Calculated properties

Compound	Theory	Remark	log10 of the per-collision reaction probability at 100 °C in the high-pressure limit	log10 of the per-collision reaction probability at 200 °C in the high-pressure limit	log10 of the per-collision reaction probability at 300 °C in the high-pressure limit	log10 of the per-collision reaction probability at 400 °C in the high-pressure limit
gas-phase ligand-exchange reaction Ti(CH3)Cl3 + SiH3N(CH3)2 → Ti(N(CH3)2)(CH3)Cl2 + SiH3Cl	transition-state theory with Eckart tunneling on ωB97M-V//ωB97X-D3(BJ)	not checked against measurements	-11.7	-10.7	-10.0	-9.5